DFT results

[ωB97M-V//ωB97X-D3(BJ)] gaseous Ni(OAc), name: (acetato)nickel: Ni 3d share of the orbital emptied by vertical ionization = 85 %, Ni 4s share of the orbital emptied by vertical ionization = 13 %, root-mean-square radius of the orbital emptied by vertical ionization = 0.9 Å
[ωB97M-V//ωB97X-D3(BJ)] gaseous NiF(dmamp), name: (1-dimethylamino-2-methyl-2-propoxo)fluoronickel (remark: spin-contaminated): Ni 3d share of the orbital emptied by vertical ionization = 27 %, N 2p share of the orbital emptied by vertical ionization = 26 %, O 2p share of the orbital emptied by vertical ionization = 25 %, H 1s share of the orbital emptied by vertical ionization = 6 %, F 2p share of the orbital emptied by vertical ionization = 5 %, root-mean-square radius of the orbital emptied by vertical ionization = 1.8 Å